{"compound": "Al(acac)Cl2 adsorbed on Al/Co-terminated CoAl(110)", "system": "acac: acetylacetonate", "method": "optB88-vdW//rev-vdW-DF2", "remark": "the same calculation in rev-vdW-DF2 missed its lab check on binding energies", "G_ads (harmonic), 10 Pa, 200 °C [eV]": -0.46, "G_ads (harmonic), 10 Pa, 300 °C [eV]": -0.14, "G_ads (harmonic), 10 Pa, 400 °C [eV]": 0.18}
{"compound": "α-cristobalite SiO2(101) with 4.9 single silanols per nm²", "system": "O atom (in C3H9O3Si; bonded to C and Si; accepting an H bond from O; one of 3 alike) of the adsorbed product of the step O-H* + SiPh(OMe)3 → O-Si(OMe)3* + C6H6, coverage 0.61 per nm²", "method": "PBEsol ΔSCF on r2SCAN+rVV10 geometries", "remark": "its lab check passed, but had no case like this; the product may have lower forms", "O 1s core ionization energy (relative to the vacuum level of the surface with no adsorbate, calibrated using one experimental peak) [eV]": 538.60, "binding energy offset of the oxygen 1s photoemission peak from the substrate's own peak [eV]": 0.66}
{"compound": "gas-phase electron-impact dissociative ionization e + TeH(NCO) → Te(NCO)⁺ + H + 2e", "method": "PBE0-D3(BJ)//ωB97X-D3(BJ)", "remark": "not checked against measurements", "thermochemical onset at 0 K [eV]": 11.17}
{"compound": "a-Ta2O5 with a surface OH coverage of 4.7 per nm²", "system": "reaction O-H* + HfCp2Me2 → O-Hf(C5H5)Me2* + CpH (HfCp2Me2 = bis(cyclopentadienyl)dimethylhafnium), 10 Pa gas pressure, 1.27 nm² cell", "method": "transition-state theory on rev-vdW-DF2//r2SCAN+rVV10", "remark": "this method missed its lab check on sticking probabilities; one patch of a glass that a learned potential made; the slab has a lower form; with estimated vibrations", "log10 of the net rate per site in s⁻¹ at 150 °C, ignoring competing reactions": -5.1, "log10 of the net rate per site in s⁻¹ at 250 °C, ignoring competing reactions": -4.6, "log10 of the net rate per site in s⁻¹ at 350 °C, ignoring competing reactions": -4.2, "log10 of the net rate per site in s⁻¹ at 450 °C, ignoring competing reactions": -3.9}
{"compound": "Li/Zr co-substituted wurtzite GaN with cation-site fractions of 2.08% Li and 4.17% Zr", "system": "fully relaxed, single Ga45Zr2LiN48 SQS, single domain", "method": "r2SCAN", "remark": "not checked against measurements", "stiffness coefficient C11 [GPa]": 337, "stiffness coefficient C12 [GPa]": 130, "stiffness coefficient C13 [GPa]": 99, "stiffness coefficient C33 [GPa]": 357, "stiffness coefficient C44 [GPa]": 91}
{"compound": "the gas-phase ion-pair formation e⁻ + VCl3(OEt) → VCl2(OEt)⁺ + Cl⁻ + e⁻", "method": "ωB97M-V//ωB97X-D3(BJ)", "remark": "not checked against measurements", "thermochemical onset at 0 K [eV]": 7.96}
{"compound": "isolated Li⁰–Nb⁰ atom pair", "system": "lowest-energy electronic solution found, vs. two non-interacting atoms", "method": "scalar-relativistic CCSD(T)", "remark": "not checked against measurements", "interaction energy at a separation of 0.8 Å [eV]": 67.07, "interaction energy at a separation of 0.9 Å [eV]": 42.92, "interaction energy at a separation of 1 Å [eV]": 27.40, "interaction energy at a separation of 1.1 Å [eV]": 17.46, "interaction energy at a separation of 1.2 Å [eV]": 11.19, "interaction energy at a separation of 1.3 Å [eV]": 7.311}
{"compound": "gas-phase dissociative ionization e⁻ + Sn(nBu)Cl3 → Sn(nBu)Cl2⁺ + Cl + 2 e⁻", "method": "B2GP-PLYP-D3(BJ)//ωB97X-D3(BJ)", "remark": "not checked against measurements", "thermochemical onset at 0 K [eV]": 11.02}
{"compound": "gaseous Fe(C4H6)(CO)", "system": "name: (butadiene)(carbonyl)iron", "method": "ωB97X-D3(BJ)", "charge on the Fe atom from Hirshfeld population analysis (HPA) [e]": 0.18, "Hirshfeld charge on the butadiene ligand [e]": -0.12, "net Hirshfeld charge on coordinated CO [e]": -0.05, "Hirshfeld spin on Fe": 2.27, "Hirshfeld spin population on the butadiene ligand": -0.22, "Hirshfeld spin on the bound CO": -0.05}
{"compound": "Si3N4", "system": "recoiling N atom, β-Si3N4 structure, on a threefold axis, bonded to 3 Si, 182-atom cell at 0 K, kicked along [-0.17 -0.01 0.19 -1], 70° from pointing at a bonded neighbour, on a line that passes 1.2 Å from the N atom 3.8 Å ahead, one trajectory after a recoil of 15.7 eV", "method": "r2SCAN molecular dynamics", "PKA displacement at t = 26.3 fs [Å]": 2.02, "PKA displacement at t = 38.69 fs [Å]": 1.99, "PKA displacement at t = 59.15 fs [Å]": 2.00, "PKA displacement at t = 87.85 fs [Å]": 2.12, "PKA displacement at t = 129.96 fs [Å]": 2.43, "PKA displacement at t = 196.62 fs [Å]": 2.79}
{"compound": "diamond cubic silicon", "system": "Cr_i, charge state +1, 5 unpaired electrons", "method": "PBEsol (partly with r2SCAN force constants) + T-matrix", "remark": "not checked against measurements; leaves out scattering by the defect's spin or reorientation", "phonon-scattering resonance frequency f_res [THz]": 6.4}
{"compound": "reaction MoCpN(CO)2* → MoCp(CO)2* + N* on Mo(110)", "method": "rev-vdW-DF2", "remark": "this method puts whole depositions too far uphill", "reaction energy at infinite separation of the adsorbed species [eV]": 0.31}